Calculated properties

Task: estimate the r²SCAN result for a Ga atom occupying a Si lattice site in ZrSiS (P4/nmm) (25% Ga-doped).
Answer: cell parameter a 3.562 Å, c-axis length 8.159 Å, average bond length at the dopant site (8 nearest neighbors) 2.691 Å and per-atom volume change ΔV/V0 0.929 %